Calculations on F substituting for C at an a-type threading edge dislocation (TED) in SiC (space group P63mc, hexagonal) (4H polytype, Burgers vector 1/3⟨11-20⟩, line along [0001], glide plane (1-100), lowest core structure found, one defect per 10.1 Å of line) with DFT-r2SCAN (remark: this method missed its lab check in Si; may not be converged with the cell's size; a better reconstructed core would probably bind less) yield a binding energy to the dislocation (positive if they attract, Fermi level 0.69 eV above the valence band) of 4.98 eV and a binding energy to the dislocation (positive if they attract, Fermi level 1.38 eV above the valence band) of 5.56 eV.